Calculated properties

compound  symmetry  case  theory  remark  harmonic mean of the directional hole effective masses [m_0]
cesium bromide (CsBr)  Fm-3m, cubic  in the unit cell of CsCl  PBE+D3  doubtful  1.353